First-principles data

formula	space group	case	functional	remark	Bader charge of the Pd atom (defect charge +1) [e]
ordered ZnSe0.25S0.75	P-43m	Pd incorporated on the Zn sublattice, ordered phase of the alloy	r²SCAN	this charge state isn't settled	0.50